According to DFT-LDA, the (101) facet of Y5Ru4Ni intermetallic in P4/mmm (9.9 Å film) has a work function of 3.00 eV. At the r²SCAN level, a Li2HgHF6(100) slab in C2/m (5.6 Å film) shows a work function of 8.00 eV. According to GGA-PBEsol, the (110) facet of Fe2NiGa intermetallic in F-43m (8.0 Å film) has a work function of 4.86 eV. According to r²SCAN, the (100) surface of Mn2Fe5Co in I4mm (5.9 Å film) (remark: doubtful) has a work function of 4.48 eV. At the GGA-PBEsol level, the (010) facet of Zr2IrZn intermetallic in P21/m (8.6 Å film) shows a work function of 4.01 eV. According to WC, the (110) surface of L10 CoNi in P4/mmm (6.9 Å film) has a work function of 4.57 eV. At the HSE level, the (11-20) facet of BaPdNiGa intermetallic in R3m (8.6 Å film) shows a work function of 2.88 eV. At the r2SCAN+rVV10 level, the (11-20) facet of HfAuIn intermetallic in P-6m2 (9.3 Å film) shows a work function of 4.52 eV. According to rVV10, a sheet of ZrSnS2Se2 in C2/m (3 layers) has a work function of 6.26 eV. At the GGA-PBEsol level, the (110) facet of VCo3Ga2 intermetallic in P4/mmm (11.4 Å film) shows a work function of 4.83 eV. At the HSE level, the (110) facet of Mg2YAg intermetallic in F-43m (9.9 Å film) shows a work function of 3.40 eV. According to HSE, the (100) facet of LaZnAl intermetallic in Imm2 (9.2 Å film) has a work function of 3.41 eV.